Q: What does revPBE give for the columbite O2Ti (100) surface (9.2 Å thick)?
A: The ionisation energy is 7.64 eV.
Experiment gives O2Ti (phase not stated) an ionisation energy of 7.3 eV.

Q: What does SCAN give for the NaCl-type ITl (001) surface (10.7 Å thick)?
A: The ionisation energy is 5.68 eV.
When ITl (Cmcm) is measured, the ionisation energy is 5.6 eV (p-type).

Task: estimate the HSE06@PBE result for a (100)-cut slab of O2Zr (~8 Å thick).
Answer: ionisation energy 8.54 eV

Q: What does revTPSS give for the (10-10) surface of wurtzite GeC [P63mc] (14.0 Å film, hydrogen-capped)?
A: The ionisation energy is 4.38 eV.